Calculated properties

DFT (PBEsol) gives PbCdSe2 (Cm) an average distance from the Se site to its 6 nearest neighbors of 2.937 Å.